Calculated properties

Calculations on orthorhombic Ti2NbB4 in Imm2 with r2SCAN yield a mass density of 5.54 g cm⁻³, an E_hull (compound itself excluded from the hull) of 0 meV per atom, a cohesive energy per atom of 6.78 eV atom⁻¹ and a N(EF) of 0.26 per eV per atom.

With r²SCAN+rVV10, we obtain for tetragonal HgCdTe2(100) [zincblende (110)] on an orthorhombic InS(010) substrate a work of separation per unit area of 0.496 J m-2, a d_min (film–substrate) of 2.54 Å and an interface dipole potential step ΔV of -1.16 eV.

With r²SCAN+rVV10, we obtain for monoclinic XeF4(10-2) on a cubic BaSnO3(110) substrate a work of separation per unit area of 2.13 J m-2, a d_min (film–substrate) of 2.00 Å and an interface dipole potential step ΔV of 1.79 eV.

Calculations on Cmcm HfSi2(010) on F-43m CdTe(110) with r²SCAN+rVV10 yield a d_min (film–substrate) of 2.77 Å and an interface dipole potential step ΔV of -0.246 eV.